{"compound": "ordered AgMg2GaSe1.5S2.5", "space_group": "P1", "method": "mBJ", "directional harmonic mean hole mass ⟨1/mh*⟩⁻¹ [m₀]": 1.528}
{"compound": "ordered MgIn1.5Al0.5O4", "space_group": "R-3m", "method": "DFT-PBEsol", "directional harmonic mean hole mass ⟨1/mh*⟩⁻¹ [m₀]": 1.303}
{"compound": "GaAlTe2", "space_group": "P3m1", "method": "PBE+D3(BJ)", "directional harmonic mean hole mass ⟨1/mh*⟩⁻¹ [m₀]": 0.261, "GH [GPa]": 16.96, "Young's modulus (Voigt–Reuss–Hill average) [GPa]": 41.92, "elastic modulus C11 [GPa]": 72.98, "elastic modulus C12 [GPa]": 19.66}
{"compound": "ScInGa2O6", "space_group": "R3", "method": "WC", "remark": "doubtful", "directional harmonic mean hole mass ⟨1/mh*⟩⁻¹ [m₀]": 1.788}
{"compound": "boron nitride (BN)", "space_group": "P-6m2", "system": "ultrathin sheet, 3L", "method": "non-SCC DFTB+LJ (tight binding)", "directional harmonic mean hole mass ⟨1/mh*⟩⁻¹ [m₀]": 0.655}
{"compound": "ordered Sn0.25Ge0.25Si0.5O2", "space_group": "P-1", "method": "SCAN", "directional harmonic mean hole mass ⟨1/mh*⟩⁻¹ [m₀]": 1.389}
{"compound": "TiBiScRuO6", "space_group": "R3", "method": "DFT-PBEsol", "remark": "doubtful", "directional harmonic mean hole mass ⟨1/mh*⟩⁻¹ [m₀]": 4.828}
{"compound": "SnPBr", "space_group": "Cm", "method": "GLLB-SC", "remark": "doubtful", "directional harmonic mean hole mass ⟨1/mh*⟩⁻¹ [m₀]": 0.378}
{"compound": "CaY2Te3Se", "space_group": "Pm", "method": "DFT-PBEsol", "directional harmonic mean hole mass ⟨1/mh*⟩⁻¹ [m₀]": 0.298, "GH [GPa]": 24.20, "Young's modulus (Voigt–Reuss–Hill average) [GPa]": 59.84, "maximum zone-centre phonon frequency ω_max of the modelled cell [cm^-1]": 209.4, "formation energy referenced to the P2/m phases of CaY2Te4 and CaY2Se4 [meV/atom]": 5.085, "Hill-averaged Poisson ratio": 0.236}
{"compound": "lead sulfide (PbS)", "system": "ultrathin sheet", "method": "optB88-vdW", "directional harmonic mean hole mass ⟨1/mh*⟩⁻¹ [m₀]": 0.197}
{"compound": "Na4CrSO8", "space_group": "Amm2", "method": "DFT-PBEsol", "directional harmonic mean hole mass ⟨1/mh*⟩⁻¹ [m₀]": 3.889, "maximum zone-centre phonon frequency ω_max of the modelled cell [cm^-1]": 1100, "formation energy referenced to the Cmcm phases of Na2CrO4 and Na2SO4 [meV/atom]": 2.633}
{"compound": "ordered InSe0.5S0.5", "space_group": "P-3m1", "method": "PBE+D3(BJ)", "directional harmonic mean hole mass ⟨1/mh*⟩⁻¹ [m₀]": 0.191, "GH [GPa]": 15.73, "Young's modulus (Voigt–Reuss–Hill average) [GPa]": 40.14, "elastic modulus C11 [GPa]": 69.04, "elastic modulus C12 [GPa]": 23.27}
{"compound": "HfSiO4", "space_group": "I41/amd", "method": "DFT-PBEsol", "directional harmonic mean hole mass ⟨1/mh*⟩⁻¹ [m₀]": 2.337, "maximum zone-centre phonon frequency ω_max of the modelled cell [cm^-1]": 1017}
{"compound": "Nb2Se3SBr4", "space_group": "Cm", "method": "SCAN", "directional harmonic mean hole mass ⟨1/mh*⟩⁻¹ [m₀]": 1.585}
{"compound": "Na3AgLi4S4", "space_group": "P-43m", "method": "DFT-PBE", "directional harmonic mean hole mass ⟨1/mh*⟩⁻¹ [m₀]": 0.816, "GH [GPa]": 13.53, "Young's modulus (Voigt–Reuss–Hill average) [GPa]": 36.26, "maximum zone-centre phonon frequency ω_max of the modelled cell [cm^-1]": 341.9, "formation energy referenced to the F-43m phases of NaLiS and AgLiS [meV/atom]": 3.159, "Hill-averaged Poisson ratio": 0.340}
{"compound": "Be2Zn3Se2Te3", "space_group": "Cm", "method": "DFT-PBE", "directional harmonic mean hole mass ⟨1/mh*⟩⁻¹ [m₀]": 0.279}
{"compound": "Sc10InGaN12", "space_group": "C2/m", "method": "DFT-PBE", "directional harmonic mean hole mass ⟨1/mh*⟩⁻¹ [m₀]": 0.406, "formation energy referenced to the P2/m phases of Sc5InN6 and Sc5GaN6 [meV/atom]": 2.751}
{"compound": "HfSnGe2O8", "space_group": "P-1", "method": "DFT (LDA)", "directional harmonic mean hole mass ⟨1/mh*⟩⁻¹ [m₀]": 1.568, "formation energy referenced to the C2/m phases of HfSn3O8 and HfGe3O8 [meV/atom]": 9.338}
{"compound": "ordered W0.5Mo0.5S0.5Se1.5", "space_group": "Cm", "method": "r2SCAN+rVV10", "directional harmonic mean hole mass ⟨1/mh*⟩⁻¹ [m₀]": 0.801}
{"compound": "Sr2HfSnO6", "space_group": "I4/m", "method": "DFT-r2SCAN", "remark": "doubtful", "directional harmonic mean hole mass ⟨1/mh*⟩⁻¹ [m₀]": 1.942}
{"compound": "ordered W0.5Mo0.5Te0.75S0.25Se", "space_group": "Pm", "method": "revTPSS", "directional harmonic mean hole mass ⟨1/mh*⟩⁻¹ [m₀]": 1.177}
{"compound": "HfZrCl8", "space_group": "P2", "method": "r2SCAN+D3(BJ)", "remark": "doubtful", "directional harmonic mean hole mass ⟨1/mh*⟩⁻¹ [m₀]": 1.947}
{"compound": "NaBiSO", "space_group": "I41md", "method": "DFT-r2SCAN", "directional harmonic mean hole mass ⟨1/mh*⟩⁻¹ [m₀]": 0.333}
{"compound": "Al6AsP2Sb3", "space_group": "P31m", "method": "DFT-PBEsol", "remark": "doubtful: the gap is so narrow that the bands may be inverted", "directional harmonic mean hole mass ⟨1/mh*⟩⁻¹ [m₀]": 0.255}
{"compound": "Sc8InGaAl2N12", "space_group": "P-1", "method": "DFT-r2SCAN", "directional harmonic mean hole mass ⟨1/mh*⟩⁻¹ [m₀]": 0.716, "formation energy referenced to the C2/m phases of Sc4InAlN6 and Sc4GaAlN6 [meV/atom]": 5.517}
{"compound": "MoSeTe", "space_group": "P63mc", "method": "DFT-PBE", "directional harmonic mean hole mass ⟨1/mh*⟩⁻¹ [m₀]": 1.171}
{"compound": "ordered Ba0.25Sr0.75O", "space_group": "Pm-3m", "method": "DFT-PBE", "directional harmonic mean hole mass ⟨1/mh*⟩⁻¹ [m₀]": 0.893, "maximum zone-centre phonon frequency ω_max of the modelled cell [cm^-1]": 296.1, "formation energy referenced to the Fm-3m phases of BaO and SrO [meV/atom]": 41.88}
{"compound": "In3Al2GaN6", "space_group": "P31m", "method": "PBEsol+D3(BJ)", "directional harmonic mean hole mass ⟨1/mh*⟩⁻¹ [m₀]": 0.374}
{"compound": "Mg4H2O5", "space_group": "P-3m1", "method": "r2SCAN+rVV10", "directional harmonic mean hole mass ⟨1/mh*⟩⁻¹ [m₀]": 1.114}
{"compound": "YSc2AlN4", "space_group": "P2/m", "method": "DFT-PBEsol", "remark": "doubtful: the gap is so narrow that the bands may be inverted", "directional harmonic mean hole mass ⟨1/mh*⟩⁻¹ [m₀]": 0.310}
{"compound": "antimony selenide (Sb2Se3)", "space_group": "Pnma", "system": "ultrathin sheet, 1-layer-thick film", "method": "DFT (LDA)", "directional harmonic mean hole mass ⟨1/mh*⟩⁻¹ [m₀]": 0.641}
{"compound": "Zr3TiPd4Sn4", "space_group": "P-43m", "method": "DFT-PBEsol", "directional harmonic mean hole mass ⟨1/mh*⟩⁻¹ [m₀]": 0.666, "GH [GPa]": 59.15, "Young's modulus (Voigt–Reuss–Hill average) [GPa]": 154.4, "maximum zone-centre phonon frequency ω_max of the modelled cell [cm^-1]": 221.0, "formation energy referenced to the F-43m phases of TiPdSn and ZrPdSn [meV/atom]": 9.030, "Hill-averaged Poisson ratio": 0.305}